Simulation summary

Ge on B's site beside an adatom of H in free-standing monolayer h-BN by HSE (remark: such sites, shapes and spins missed their lab check) → minimum Ge–H distance for defect charge 0 1.53 Å, Bader charge of the Ge atom in charge state 0 2.06 e, minimum H–Ge distance for defect charge 0 1.53 Å, Bader charge of the H atom in charge state 0 -0.34 e, overall spin moment when the charge is -1 1 Bohr magnetons, minimum Ge–N distance for defect charge -1 1.99 Å